At the r2SCAN+rVV10 level, Br₂I₂In₂Pb (No. 12) shows a me* of 0.53 m_0.
At the r2SCAN+rVV10 level, C₇H₆N₄S (No. 2) shows a me* of 9.90 m_0.
According to r2SCAN+rVV10, K3Bi3ZrS8 (R-3m) has a me* of 0.45 m_0.
At the r2SCAN+rVV10 level, CaSe₆Sn₅ (No. 12) shows a me* of 0.18 m_0.